With r2SCAN on HSE06 geometries, we obtain for gold replacing magnesium (AuMg) in magnesium oxide (MgO) (charge +2, spin 1/2, about D4h symmetry) a N↑ − N↓ summed over all Au atoms of 0.38 electrons, a N↑ − N↓ summed over all Mg atoms of 0.01 electrons and a N↑ − N↓ summed over all O atoms of 0.61 electrons.
With r2SCAN on HSE06 geometries, we obtain for the gold-bismuth pair (AuSi–BiSi) in silicon (Si) (-1 charge state, S = 1/2, symmetry close to C1) a N↑ − N↓ summed over all Au atoms of 0.17 electrons, a N↑ − N↓ summed over all Bi atoms of 0.01 electrons and a N↑ − N↓ summed over all Si atoms of 0.82 electrons.
With PBEsol on HSE06 geometries, we obtain for Au on Ga's site in beta-Ga2O3 (C2/m) (charge +1, spin 1/2, on the Ga site with 6 O at a mean 2.00 Å, about C1 symmetry) a N↑ − N↓ summed over all Au atoms of 0.37 electrons, a N↑ − N↓ summed over all Ga atoms of 0.01 electrons and a N↑ − N↓ summed over all O atoms of 0.62 electrons.
With HSE06, we obtain for gold replacing germanium (AuGe) in tetragonal germania (q = 0, S = 1/2, ~C_2h) a N↑ − N↓ summed over all Au atoms of 0.44 electrons, a N↑ − N↓ summed over all Ge atoms of 0.01 electrons and a N↑ − N↓ summed over all O atoms of 0.55 electrons.
With r2SCAN on HSE06 geometries, we obtain for gold replacing zirconium (AuZr) in monoclinic zirconium dioxide (0 charge state, S = 1/2, symmetry close to C1) (remark: this charge is never the stable one) a N↑ − N↓ summed over all Au atoms of 0.01 electrons, a N↑ − N↓ summed over all O atoms of 1.02 electrons and a N↑ − N↓ summed over all Zr atoms of -0.03 electrons.